Relaxed structures from a DFT study of a Mo vacancy near the interface of amorphous SiO2 on monolayer MoS2

They can include metastable forms and reference structures, such as a clean host or a free molecule. Learned potentials proposed many of the starting structures, and made any amorphous part.

A periodic cell (H8Mo15O86S32Si41, charge +3, net moment 1 μB), relaxed in r2SCAN+rVV10:
182
Lattice="12.6898 0 0 0 10.9897 0 0 0 22.2049" pbc="T T T"
S 8.859 2.7 1.521
S 12.06 2.693 1.485
S 7.296 5.456 1.534
S 10.423 5.468 1.457
S 2.572 8.206 1.484
S 5.77 8.246 1.527
S 8.895 8.226 1.515
S 12.027 8.248 1.462
S 0.97 10.935 1.507
S 4.149 10.937 1.531
S 7.298 10.975 1.544
S 10.452 10.968 1.503
S 2.565 2.683 1.637
S 5.686 2.733 1.583
S 4.201 5.515 1.567
S 1.146 5.348 1.908
Mo 11.893 4.513 3.027
Mo 0.914 7.455 3.019
Mo 0.954 1.73 3.082
Mo 4.135 1.727 3.127
Mo 7.302 1.808 3.114
Mo 10.468 1.796 3.073
Mo 8.894 4.532 3.078
Mo 4.203 7.298 3.057
Mo 7.333 7.295 3.08
Mo 10.502 7.278 3.053
Mo 2.559 10.02 3.081
Mo 5.726 10.046 3.113
Mo 8.894 10.042 3.083
Mo 12.043 10.055 3.063
Mo 5.754 4.587 3.155
S 1.249 5.298 4.002
S 12.07 2.731 4.614
S 10.474 5.469 4.642
S 2.545 8.174 4.624
S 8.916 8.203 4.63
S 12.047 8.221 4.63
S 10.467 10.96 4.632
S 2.538 2.592 4.658
S 5.703 2.711 4.689
S 8.898 2.71 4.66
S 4.238 5.478 4.668
S 7.369 5.478 4.668
S 5.755 8.197 4.654
S 0.949 10.921 4.652
S 4.128 10.908 4.684
S 7.32 10.956 4.667
O 11.102 1.48 7.059
O 4.525 9.435 7.341
H 10.718 0.705 7.487
O 10.965 4.061 7.638
H 4.2 8.566 7.598
O 9.548 9.079 7.604
H 10.126 8.298 7.675
O 0.61 2.796 7.888
O 11.128 6.733 7.881
O 7.094 9.848 7.924
Si 11.669 2.655 8.042
H 11.98 7.105 8.137
Si 5.567 10.083 8.433
O 5.207 0.66 8.569
Si 10.815 5.318 8.68
Si 8.319 9.076 8.677
O 3.059 2.158 8.811
O 7.923 7.567 9.09
Si 1.513 2.354 9.195
O 9.286 5.344 9.173
O 5.478 3.113 9.41
Si 4.52 1.824 9.463
O 6.578 5.391 9.475
O 11.343 2.28 9.59
O 0.858 0.933 9.695
O 11.967 5.133 9.783
Si 7.984 6.12 9.791
O 5.464 9.32 9.838
O 8.691 9.861 10.026
Si 5.504 4.481 10.277
O 4.013 5.091 10.254
O 11.128 10.776 10.34
Si 12.089 1.084 10.425
O 1.274 3.462 10.364
O 1.622 6.055 10.428
O 3.691 7.615 10.634
Si 0.561 4.871 10.738
O 4.375 1.488 11.033
Si 3.116 6.177 11.04
Si 9.633 10.715 10.994
O 9.046 1.244 11.094
Si 4.484 8.93 11.059
O 3.397 10.103 11.286
O 8.099 6.077 11.399
O 5.847 4.334 11.858
O 12.389 1.471 11.964
O 10.541 5.959 11.999
Si 3.694 0.485 12.106
O 9.093 3.661 12.167
O 0.167 4.99 12.312
O 6.934 2.122 12.435
Si 8.56 2.142 12.358
Si 9.118 5.282 12.37
O 5.414 8.738 12.368
O 0.688 10.079 12.49
O 9.668 10.08 12.488
O 2.316 1.151 12.609
O 3.099 5.973 12.65
O 12.496 7.609 12.751
Si 0.792 0.671 12.861
Si 11.858 6.135 12.924
Si 6.018 3.294 13.081
O 4.729 0.091 13.293
Si 0.658 8.781 13.456
Si 5.738 9.827 13.538
O 7.263 10.328 13.502
O 9.04 1.318 13.691
O 4.607 2.806 13.719
O 2.183 8.24 13.674
Si 8.819 10.681 13.752
O 8.842 5.588 13.921
Si 2.744 6.755 14.029
O 6.85 3.899 14.344
O 0.417 0.894 14.407
O 11.379 6 14.467
O 1.56 6.033 14.899
O 4.105 6.844 14.918
O 0.031 9.297 14.876
O 5.49 9.126 14.959
Si 9.873 6.034 15.081
O 9.34 10.064 15.135
Si 4.029 2.866 15.242
O 2.821 3.903 15.305
O 9.284 7.458 15.565
Si 0.235 10.758 15.559
O 3.508 1.42 15.733
Si 4.782 7.978 15.846
Si 6.752 3.666 15.946
Si 1.761 4.875 16.02
O 5.186 3.396 16.262
O 9.897 4.987 16.315
Si 9.214 8.911 16.255
O 7.602 2.349 16.41
O 11.703 0.25 16.467
O 0.481 3.972 16.492
O 1.57 10.743 16.467
O 3.626 8.697 16.729
O 7.341 4.909 16.816
O 5.902 7.418 16.901
Si 2.627 0.865 16.969
O 7.835 9.169 17.095
O 10.494 8.938 17.238
O 2.342 5.55 17.393
Si 8.823 4.903 17.518
O 9.575 1.098 17.653
O 1.864 2.078 17.72
Si 11.148 0.845 17.85
Si 8.337 2.099 17.845
Si 0.581 3.073 17.861
Si 6.645 8.437 17.943
O 3.592 0.097 18.015
Si 3.824 9.486 18.126
O 11.949 2.211 18.212
O 8.926 3.529 18.369
O 9.14 6.138 18.495
O 5.413 9.346 18.545
H 6.67 0.868 18.716
O 12.652 8.491 18.738
Si 11.139 9.094 18.699
O 7.292 1.56 18.962
Si 2.052 5.285 18.977
O 11.296 10.693 19.022
O 0.92 4.107 19.074
O 2.69 8.892 19.132
H 4.016 4.29 19.304
O 7.397 7.851 19.262
Si 8.871 7.257 19.619
Si 1.303 8.198 19.616
O 1.5 6.605 19.739
O 10.093 8.335 19.713
O 3.416 4.885 19.762
H 8.279 5.766 21.108
O 8.809 6.569 21.105
O 1.001 8.768 21.137
H 0.757 9.7 21.129

A periodic cell (H8Mo15O86S32Si41, charge +4), relaxed in r2SCAN+rVV10:
182
Lattice="12.6898 0 0 0 10.9897 0 0 0 22.2049" pbc="T T T"
S 3.939 0.029 1.507
S 7.14 0.065 1.537
S 5.535 2.797 1.492
S 8.735 2.806 1.55
S 4.055 5.59 1.537
S 7.208 5.572 1.518
S 5.559 8.318 1.519
S 8.736 8.325 1.54
S 0.762 0.044 1.575
S 10.302 0.081 1.58
S 11.898 2.841 1.611
S 10.339 5.57 1.584
S 0.754 5.655 1.629
S 2.372 8.295 1.599
S 11.843 8.339 1.584
S 2.33 3.092 2.08
Mo 5.566 4.696 3.005
Mo 4.069 1.78 3.094
Mo 7.132 1.907 3.089
Mo 10.287 1.911 3.148
Mo 8.716 4.631 3.112
Mo 0.725 7.423 3.117
Mo 4.02 7.419 3.139
Mo 7.152 7.396 3.076
Mo 10.268 7.403 3.138
Mo 5.54 10.15 3.09
Mo 8.709 10.144 3.113
Mo 2.37 10.162 3.133
Mo 0.661 1.786 3.174
Mo 11.853 4.696 3.224
Mo 11.865 10.139 3.155
S 2.398 3.106 4.176
S 5.527 2.849 4.626
S 3.997 5.649 4.621
S 7.095 5.568 4.64
S 5.6 8.342 4.649
S 0.776 0.03 4.741
S 3.974 0.049 4.689
S 7.118 0.082 4.654
S 10.259 0.061 4.684
S 8.687 2.811 4.685
S 11.874 2.813 4.726
S 0.664 5.591 4.713
S 10.212 5.58 4.71
S 2.374 8.294 4.673
S 8.678 8.315 4.671
S 11.845 8.311 4.714
O 11.193 1.401 7.082
O 4.559 9.483 7.297
H 10.806 0.633 7.521
H 4.165 8.64 7.544
O 11.022 3.999 7.634
O 9.608 9.031 7.566
H 10.19 8.252 7.652
O 0.682 2.75 7.881
O 11.182 6.677 7.855
O 7.143 9.792 7.882
Si 11.741 2.605 8.045
H 12.061 7.023 8.049
Si 5.627 10.059 8.406
O 5.309 0.641 8.589
Si 8.379 9.042 8.642
Si 10.876 5.268 8.663
O 3.131 2.112 8.81
O 8.003 7.54 9.09
Si 1.585 2.312 9.191
O 9.349 5.304 9.164
O 5.542 3.099 9.397
Si 4.597 1.802 9.463
O 6.641 5.377 9.468
O 11.416 2.244 9.595
O 0.93 0.891 9.696
O 12.025 5.087 9.772
Si 8.054 6.09 9.78
O 5.502 9.257 9.787
O 8.749 9.862 9.971
O 4.077 5.078 10.246
Si 5.566 4.466 10.261
O 11.193 10.742 10.334
Si 12.161 1.044 10.423
O 1.342 3.421 10.357
O 1.674 6.016 10.427
O 3.715 7.599 10.643
Si 0.618 4.827 10.725
O 4.452 1.485 11.041
Si 3.166 6.149 11.035
Si 4.537 8.905 11.031
Si 9.689 10.688 10.964
O 9.107 1.22 11.08
O 3.473 10.1 11.257
O 8.169 6.042 11.392
O 5.913 4.305 11.844
O 12.454 1.433 11.963
O 10.609 5.932 12
Si 3.764 0.469 12.096
O 9.169 3.629 12.17
Si 8.632 2.112 12.347
O 0.221 4.944 12.303
O 5.479 8.72 12.335
O 7.005 2.102 12.447
Si 9.187 5.251 12.362
O 0.765 10.044 12.485
O 9.704 10.038 12.453
O 2.385 1.127 12.608
O 3.16 5.932 12.645
O 12.572 7.568 12.751
Si 0.862 0.637 12.856
Si 11.931 6.097 12.924
Si 6.075 3.276 13.073
O 4.79 0.064 13.289
Si 0.734 8.745 13.448
Si 5.791 9.79 13.523
O 7.316 10.293 13.504
O 9.099 1.274 13.679
O 4.67 2.775 13.711
O 2.259 8.207 13.668
Si 8.876 10.635 13.729
O 8.909 5.552 13.918
Si 2.808 6.717 14.021
O 6.898 3.896 14.337
O 0.487 0.858 14.404
O 11.446 5.957 14.466
O 1.615 5.998 14.884
O 4.161 6.796 14.921
O 5.534 9.081 14.939
O 0.1 9.257 14.867
Si 9.943 5.991 15.082
O 9.41 10.012 15.105
Si 4.083 2.837 15.23
O 2.857 3.853 15.281
Si 0.304 10.716 15.549
O 9.347 7.413 15.567
O 3.584 1.39 15.739
Si 4.835 7.938 15.84
Si 6.798 3.657 15.939
Si 1.813 4.841 16.003
Si 9.271 8.876 16.24
O 5.229 3.394 16.25
O 9.955 4.95 16.32
O 7.629 2.323 16.394
O 11.773 0.203 16.46
O 0.531 3.94 16.476
O 1.643 10.706 16.453
O 3.685 8.663 16.727
O 7.399 4.887 16.816
O 5.961 7.387 16.892
Si 2.688 0.832 16.966
O 7.89 9.142 17.071
O 10.551 8.906 17.221
O 2.409 5.502 17.373
Si 8.879 4.866 17.525
O 9.628 1.069 17.59
O 1.91 2.044 17.702
Si 11.198 0.817 17.826
Si 8.384 2.057 17.818
Si 0.63 3.04 17.846
Si 6.707 8.408 17.93
O 3.649 0.065 18.016
Si 3.884 9.452 18.126
O 11.994 2.183 18.192
O 8.968 3.48 18.358
O 9.202 6.085 18.517
O 5.476 9.32 18.533
H 6.749 0.779 18.694
O 0.021 8.496 18.721
Si 11.188 9.068 18.688
O 7.354 1.49 18.932
Si 2.104 5.256 18.958
O 11.319 10.672 19.007
O 0.972 4.076 19.055
O 2.749 8.864 19.134
O 7.464 7.822 19.243
H 4.102 4.324 19.27
Si 8.929 7.226 19.623
Si 1.353 8.178 19.61
O 1.543 6.581 19.695
O 10.149 8.306 19.698
O 3.459 4.851 19.755
H 8.424 5.704 21.113
O 8.862 6.56 21.118
O 1.035 8.723 21.131
H 0.714 9.631 21.134

A periodic cell (H8Mo15O86S32Si41, charge +4), relaxed in r2SCAN+rVV10:
182
Lattice="12.6898 0 0 0 10.9897 0 0 0 22.2049" pbc="T T T"
S 10.383 0.001 1.538
S 8.785 2.74 1.546
S 11.97 2.748 1.499
S 10.353 5.504 1.514
S 11.955 8.258 1.535
S 0.87 10.918 1.542
S 4.041 10.955 1.539
S 7.216 0.003 1.551
S 2.435 2.639 1.552
S 5.603 2.753 1.566
S 4.102 5.47 1.643
S 7.247 5.491 1.554
S 2.489 8.199 1.581
S 5.641 8.22 1.571
S 8.816 8.247 1.559
S 1.122 5.378 2.045
Mo 0.892 1.778 3.042
Mo 4.038 1.771 3.128
Mo 7.215 1.831 3.114
Mo 10.385 1.825 3.096
Mo 11.819 4.542 3.087
Mo 5.666 4.609 3.113
Mo 8.808 4.567 3.119
Mo 7.245 7.312 3.112
Mo 10.413 7.31 3.113
Mo 0.83 7.487 3.117
Mo 2.475 10.046 3.127
Mo 5.633 10.077 3.114
Mo 8.812 10.077 3.11
Mo 11.96 10.082 3.117
Mo 4.116 7.328 3.202
S 1.112 5.344 4.151
S 2.502 2.681 4.625
S 12.001 2.751 4.621
S 0.884 0.019 4.672
S 7.223 0.006 4.671
S 10.375 0.011 4.659
S 8.806 2.728 4.674
S 5.611 2.756 4.67
S 7.24 5.495 4.695
S 10.376 5.492 4.691
S 4.154 5.573 4.732
S 2.457 8.239 4.726
S 8.816 8.239 4.662
S 5.708 8.275 4.689
S 11.949 8.269 4.705
S 4.059 10.958 4.687
O 11.133 1.461 7.054
O 4.544 9.434 7.324
H 10.741 0.694 7.488
O 10.998 4.047 7.622
H 4.125 8.621 7.625
O 9.578 9.062 7.582
H 10.159 8.283 7.661
O 0.642 2.781 7.874
O 11.166 6.72 7.868
O 7.116 9.82 7.895
Si 11.702 2.642 8.03
H 12.012 7.098 8.134
Si 5.596 10.068 8.418
O 5.253 0.647 8.572
Si 10.85 5.304 8.665
Si 8.347 9.064 8.654
O 3.093 2.137 8.799
O 7.966 7.559 9.089
Si 1.547 2.337 9.178
O 9.323 5.331 9.164
Si 4.555 1.815 9.449
O 5.51 3.107 9.388
O 6.616 5.385 9.458
O 11.374 2.268 9.578
O 0.89 0.917 9.681
O 11.998 5.116 9.772
Si 8.023 6.109 9.778
O 5.49 9.296 9.818
O 8.715 9.872 9.991
Si 5.537 4.476 10.25
O 4.05 5.093 10.236
O 1.31 3.444 10.35
O 11.158 10.766 10.332
Si 12.122 1.072 10.41
O 1.652 6.039 10.42
O 3.703 7.615 10.631
Si 0.594 4.851 10.721
O 4.411 1.496 11.027
Si 3.145 6.168 11.027
Si 4.512 8.922 11.045
Si 9.659 10.707 10.972
O 9.077 1.239 11.086
O 3.437 10.109 11.268
O 8.136 6.06 11.39
O 5.885 4.318 11.832
O 12.422 1.461 11.949
O 10.578 5.947 11.995
Si 3.729 0.486 12.093
O 9.135 3.648 12.175
O 0.198 4.969 12.299
O 6.973 2.118 12.45
Si 8.6 2.131 12.352
Si 9.155 5.271 12.361
O 5.441 8.732 12.357
O 0.726 10.068 12.474
O 9.681 10.062 12.464
O 2.351 1.144 12.608
O 3.138 5.955 12.637
O 12.537 7.591 12.738
Si 0.824 0.66 12.846
Si 11.901 6.118 12.917
Si 6.044 3.297 13.068
O 4.765 0.092 13.282
Si 0.699 8.767 13.436
Si 5.759 9.815 13.532
O 7.288 10.307 13.512
O 9.065 1.295 13.686
O 4.638 2.802 13.706
O 2.225 8.229 13.653
Si 8.848 10.655 13.739
O 8.881 5.578 13.917
Si 2.778 6.742 14.011
O 6.867 3.924 14.328
O 0.441 0.88 14.393
O 11.42 5.979 14.46
O 1.587 6.022 14.874
O 4.131 6.826 14.912
O 0.068 9.277 14.857
O 5.492 9.121 14.953
Si 9.919 6.014 15.079
O 9.385 10.036 15.115
Si 4.054 2.865 15.225
O 2.823 3.873 15.276
Si 0.275 10.736 15.539
O 9.327 7.437 15.566
O 3.566 1.415 15.737
Si 4.8 7.963 15.841
Si 6.769 3.689 15.931
Si 1.78 4.865 15.994
O 5.199 3.431 16.243
Si 9.248 8.896 16.247
O 9.932 4.971 16.315
O 7.595 2.352 16.386
O 1.624 10.726 16.426
O 11.754 0.215 16.466
O 0.498 3.964 16.468
O 3.646 8.673 16.736
O 7.375 4.916 16.806
O 5.93 7.408 16.887
Si 2.662 0.852 16.955
O 7.864 9.159 17.075
O 10.525 8.921 17.234
O 2.375 5.528 17.364
Si 8.854 4.892 17.518
O 9.599 1.097 17.569
O 1.875 2.06 17.687
Si 11.166 0.84 17.822
Si 8.355 2.083 17.807
Si 0.599 3.061 17.836
Si 6.676 8.426 17.928
O 3.615 0.084 18.01
Si 3.853 9.473 18.127
O 11.961 2.207 18.185
O 8.937 3.505 18.351
O 9.177 6.113 18.508
O 5.446 9.341 18.53
H 6.727 0.797 18.686
Si 11.155 9.095 18.703
O 12.68 8.531 18.755
O 7.33 1.509 18.922
Si 2.074 5.277 18.948
O 0.947 4.093 19.047
O 11.271 10.702 19.01
O 2.72 8.89 19.142
O 7.428 7.835 19.242
H 4.061 4.325 19.283
Si 8.896 7.244 19.62
Si 1.331 8.196 19.622
O 3.431 4.885 19.746
O 1.506 6.598 19.691
O 10.116 8.326 19.71
H 8.297 5.768 21.122
O 8.825 6.573 21.113
O 1.046 8.72 21.16
H 0.887 9.669 21.196

A periodic cell (H8Mo15O86S32Si41, charge +2, net moment 2 μB), relaxed in r2SCAN+rVV10:
182
Lattice="12.6898 0 0 0 10.9897 0 0 0 22.2049" pbc="T T T"
S 7.21 0.005 1.522
S 10.382 0.001 1.507
S 8.797 2.735 1.516
S 5.608 2.754 1.54
S 11.993 2.75 1.511
S 0.858 5.508 1.536
S 7.222 5.491 1.527
S 10.37 5.503 1.505
S 2.475 8.2 1.535
S 5.645 8.245 1.525
S 11.951 8.243 1.508
S 8.801 8.256 1.508
S 0.879 10.958 1.515
S 4.039 10.962 1.519
S 2.456 2.732 1.566
S 4.047 5.489 1.587
Mo 0.889 1.796 3.073
Mo 4.024 1.792 3.088
Mo 7.21 1.833 3.086
Mo 10.395 1.831 3.071
Mo 5.646 4.6 3.102
Mo 8.809 4.561 3.078
Mo 11.959 4.609 3.057
Mo 0.837 7.326 3.069
Mo 4.084 7.314 3.101
Mo 7.234 7.328 3.072
Mo 10.375 7.33 3.071
Mo 2.46 10.045 3.084
Mo 5.634 10.077 3.088
Mo 8.799 10.074 3.075
Mo 11.963 10.072 3.071
S 7.221 0.002 4.647
S 2.454 2.725 4.606
S 5.613 2.745 4.647
S 8.813 2.735 4.645
S 11.997 2.767 4.605
S 0.868 5.493 4.575
S 4.069 5.494 4.633
S 7.247 5.503 4.647
S 10.383 5.501 4.632
S 2.453 8.208 4.643
S 5.667 8.244 4.644
S 8.802 8.246 4.639
S 11.951 8.246 4.637
S 0.868 10.966 4.642
S 10.38 10.987 4.624
S 4.036 10.966 4.65
O 11.146 1.44 7.071
O 4.547 9.479 7.342
H 10.751 0.664 7.485
H 4.304 8.561 7.497
O 9.598 9.087 7.636
O 10.985 4.025 7.652
H 10.167 8.298 7.684
O 0.638 2.775 7.903
O 11.128 6.705 7.879
O 7.131 9.839 7.943
Si 11.697 2.623 8.044
H 12.028 7.024 8.003
Si 5.603 10.082 8.439
O 5.254 0.658 8.604
Si 10.836 5.291 8.677
Si 8.359 9.068 8.69
O 3.089 2.144 8.831
O 7.962 7.555 9.093
Si 1.542 2.338 9.205
O 9.31 5.322 9.183
O 5.505 3.113 9.426
Si 4.552 1.821 9.482
O 6.6 5.392 9.483
O 11.372 2.256 9.598
O 0.892 0.916 9.715
O 11.99 5.114 9.785
Si 8.013 6.109 9.792
O 5.488 9.297 9.834
O 8.715 9.842 10.052
Si 5.529 4.482 10.288
O 4.037 5.093 10.255
Si 12.118 1.065 10.433
O 1.303 3.448 10.375
O 1.641 6.044 10.434
O 11.161 10.754 10.358
Si 0.582 4.856 10.738
O 3.7 7.614 10.652
Si 3.134 6.17 11.043
Si 9.664 10.7 11.009
O 9.082 1.231 11.103
O 4.404 1.493 11.054
Si 4.509 8.924 11.058
O 3.43 10.105 11.287
O 8.125 6.068 11.402
O 5.865 4.343 11.871
O 12.414 1.458 11.974
O 10.565 5.953 12.001
Si 3.724 0.481 12.116
O 9.124 3.65 12.171
O 0.188 4.978 12.315
O 6.961 2.118 12.416
Si 8.585 2.131 12.363
Si 9.144 5.271 12.37
O 5.442 8.732 12.367
O 0.719 10.067 12.498
O 9.699 10.07 12.505
O 2.343 1.141 12.621
O 3.118 5.959 12.654
O 12.525 7.597 12.755
Si 0.82 0.66 12.868
Si 11.883 6.124 12.925
Si 6.05 3.282 13.075
O 4.751 0.077 13.305
Si 0.685 8.769 13.462
Si 5.768 9.818 13.54
O 7.289 10.324 13.505
O 9.068 1.315 13.698
O 4.638 2.789 13.714
O 2.209 8.227 13.683
Si 8.845 10.683 13.761
O 8.865 5.581 13.92
Si 2.768 6.74 14.033
O 6.878 3.882 14.343
O 0.443 0.88 14.414
O 11.401 5.993 14.468
O 1.584 6.019 14.902
O 4.13 6.83 14.918
O 0.055 9.284 14.881
O 5.523 9.106 14.958
Si 9.894 6.027 15.081
O 9.358 10.063 15.146
Si 4.056 2.851 15.234
O 2.844 3.885 15.286
O 9.306 7.454 15.559
Si 0.258 10.745 15.566
O 3.529 1.406 15.724
Si 4.809 7.965 15.845
Si 6.776 3.647 15.944
Si 1.79 4.853 16.014
O 5.208 3.381 16.257
O 9.918 4.98 16.313
Si 9.235 8.903 16.258
O 7.63 2.337 16.412
O 11.726 0.239 16.469
O 0.508 3.954 16.487
O 1.595 10.728 16.47
O 3.652 8.687 16.723
O 7.362 4.894 16.813
O 5.924 7.403 16.903
Si 2.654 0.853 16.963
O 7.855 9.155 17.098
O 10.517 8.929 17.236
O 2.381 5.519 17.385
Si 8.843 4.893 17.516
O 9.6 1.088 17.66
O 1.893 2.065 17.715
Si 8.36 2.09 17.849
Si 11.171 0.831 17.855
Si 0.609 3.058 17.859
Si 6.667 8.422 17.947
O 3.625 0.088 18.006
Si 3.845 9.476 18.124
O 11.978 2.196 18.211
O 8.953 3.52 18.367
O 9.156 6.133 18.486
O 5.433 9.331 18.544
H 6.693 0.866 18.729
O 12.673 8.473 18.724
Si 11.163 9.079 18.699
O 7.318 1.556 18.968
Si 2.084 5.269 18.972
O 11.323 10.677 19.022
O 0.95 4.093 19.068
O 2.705 8.891 19.122
H 4.037 4.255 19.307
O 7.416 7.836 19.264
Si 8.891 7.243 19.622
Si 1.322 8.187 19.612
O 1.534 6.595 19.711
O 10.113 8.321 19.706
O 3.449 4.869 19.754
O 8.835 6.562 21.104
O 1.016 8.736 21.129
H 8.257 5.795 21.151
H 0.796 9.672 21.161

A periodic cell (H8Mo15O86S32Si41, charge +1, net moment 3 μB), relaxed in r2SCAN+rVV10:
182
Lattice="12.6898 0 0 0 10.9897 0 0 0 22.2049" pbc="T T T"
S 10.385 0.023 1.538
S 8.806 2.754 1.546
S 10.354 5.528 1.537
S 8.791 8.273 1.54
S 11.937 8.274 1.547
S 7.206 0.013 1.553
S 2.461 2.787 1.624
S 5.626 2.755 1.558
S 12.005 2.781 1.552
S 4.014 5.485 1.636
S 7.205 5.5 1.556
S 0.814 5.552 1.581
S 2.466 8.212 1.603
S 5.635 8.253 1.557
S 0.886 10.982 1.555
S 4.035 10.983 1.558
Mo 0.91 1.816 3.109
Mo 4.062 1.822 3.119
Mo 7.219 1.844 3.113
Mo 10.4 1.85 3.1
Mo 5.642 4.573 3.129
Mo 8.8 4.584 3.105
Mo 11.932 4.64 3.096
Mo 4.091 7.304 3.135
Mo 7.223 7.341 3.102
Mo 0.804 7.353 3.118
Mo 10.361 7.353 3.105
Mo 2.46 10.07 3.131
Mo 5.627 10.085 3.121
Mo 8.796 10.091 3.102
Mo 11.961 10.099 3.107
S 10.373 0.02 4.649
S 2.459 2.772 4.623
S 12.002 2.793 4.632
S 0.809 5.536 4.632
S 4.034 5.482 4.644
S 0.87 0.002 4.681
S 4.041 0.004 4.686
S 7.219 0.013 4.672
S 5.635 2.747 4.686
S 8.818 2.755 4.669
S 7.228 5.511 4.673
S 10.356 5.526 4.665
S 2.447 8.213 4.676
S 5.661 8.251 4.674
S 8.787 8.265 4.667
S 11.928 8.279 4.677
O 11.146 1.402 7.103
H 4.5 8.504 7.358
O 4.547 9.463 7.397
H 10.747 0.622 7.504
O 10.975 4.001 7.657
H 12.011 6.916 7.714
H 10.191 8.321 7.69
O 9.639 9.122 7.688
O 11.084 6.687 7.838
O 0.63 2.766 7.908
Si 11.691 2.602 8.045
O 7.15 9.841 7.968
Si 5.619 10.077 8.457
O 5.249 0.649 8.606
Si 10.834 5.282 8.655
Si 8.38 9.074 8.708
O 3.088 2.147 8.829
O 7.979 7.556 9.093
Si 1.54 2.341 9.2
O 9.319 5.317 9.195
O 5.508 3.108 9.412
Si 4.55 1.818 9.47
O 6.605 5.393 9.463
O 11.376 2.259 9.612
O 0.9 0.921 9.733
O 11.996 5.128 9.762
Si 8.019 6.107 9.781
O 5.536 9.328 9.88
O 8.718 9.829 10.089
O 4.038 5.095 10.226
Si 5.529 4.483 10.258
Si 12.122 1.071 10.44
O 1.311 3.46 10.367
O 1.647 6.058 10.424
O 11.171 10.752 10.377
O 3.725 7.617 10.632
Si 0.585 4.869 10.715
O 4.402 1.495 11.046
Si 3.145 6.177 11.017
Si 9.676 10.696 11.025
O 9.096 1.228 11.112
Si 4.523 8.927 11.061
O 3.434 10.1 11.29
O 8.114 6.062 11.395
O 5.861 4.344 11.843
O 12.418 1.468 11.982
O 10.558 5.955 11.988
Si 3.728 0.482 12.108
O 9.128 3.65 12.172
O 0.186 4.987 12.294
O 6.965 2.12 12.397
Si 8.589 2.131 12.362
Si 9.139 5.272 12.36
O 5.426 8.716 12.392
O 0.718 10.072 12.486
O 9.711 10.077 12.528
O 2.349 1.138 12.625
O 3.137 5.966 12.63
O 12.514 7.603 12.734
Si 0.823 0.663 12.866
Si 11.878 6.127 12.906
Si 6.047 3.284 13.045
O 4.759 0.08 13.297
Si 0.681 8.769 13.441
Si 5.763 9.815 13.547
O 7.288 10.313 13.509
O 9.053 1.32 13.706
O 4.641 2.774 13.676
O 2.205 8.227 13.657
Si 8.84 10.687 13.772
O 8.861 5.587 13.909
Si 2.77 6.743 14.006
O 6.862 3.9 14.314
O 0.443 0.874 14.412
O 11.397 5.996 14.451
O 1.581 6.012 14.859
O 4.123 6.84 14.906
O 0.051 9.274 14.863
O 5.506 9.122 14.973
Si 9.891 6.035 15.068
Si 4.041 2.845 15.188
O 2.793 3.838 15.182
O 9.347 10.075 15.161
O 9.305 7.466 15.537
Si 0.264 10.73 15.556
O 3.55 1.396 15.7
Si 4.793 7.968 15.848
Si 6.744 3.675 15.916
Si 1.78 4.821 15.948
O 5.167 3.431 16.209
O 9.906 4.993 16.303
Si 9.231 8.902 16.262
O 7.573 2.352 16.387
O 0.484 3.948 16.431
O 1.617 10.704 16.434
O 11.74 0.216 16.468
O 3.635 8.678 16.732
O 7.346 4.915 16.781
Si 2.658 0.844 16.93
O 5.909 7.4 16.899
O 7.846 9.143 17.098
O 10.509 8.921 17.238
O 2.424 5.45 17.306
Si 8.821 4.907 17.501
O 9.586 1.12 17.559
O 1.87 2.057 17.649
Si 11.144 0.84 17.824
Si 8.336 2.095 17.806
Si 0.592 3.055 17.808
Si 6.654 8.416 17.946
O 3.626 0.095 17.984
Si 3.837 9.484 18.125
O 11.956 2.206 18.165
O 8.918 3.525 18.334
O 9.131 6.145 18.471
O 5.428 9.341 18.531
H 6.727 0.809 18.717
O 12.645 8.52 18.744
Si 11.13 9.102 18.715
O 7.324 1.53 18.934
Si 2.096 5.257 18.897
O 0.955 4.088 19.006
O 11.239 10.707 19.007
O 2.707 8.914 19.135
O 7.386 7.823 19.264
H 4.003 4.191 19.351
O 1.531 6.606 19.554
Si 8.866 7.239 19.629
Si 1.308 8.203 19.589
O 3.445 4.883 19.713
O 10.08 8.324 19.698
O 8.822 6.572 21.105
O 0.968 8.729 21.087
H 8.108 5.949 21.271
H 1.724 8.792 21.679
